We ran DFT (r2SCAN) on a sheet of WMoO6 (+1.2% biaxial strain in its plane) (remark: doubtful) and found that its ionization potential is 8.15 eV.

We ran DFT-PBEsol on thallium tetrafluoroaluminate (C2/c) and found that its shortest distance from Tl to another atom is 2.670 Å.

We ran GW (G0W0@PBE) on YGaN2 (yttrium gallium nitride) (P-4m2) ([001] axis strained uniaxially by +1.5%) and found that its computed band gap is 1.06 eV.

We ran PBEsol+D3(BJ) on Ga7PAs6 (R3) (remark: doubtful: it includes the strain energy of another functional's geometry) and found that its formation energy is -0.28 eV per atom.